Simulation summary

La2ZrN2Se2 (I4/mmm) / PBEsol / bulk modulus K 109 GPa
cubic Pb<sub>4</sub>Po<sub>3</sub>Te (Pm-3m, #221) / PBEsol / bulk modulus K 43 GPa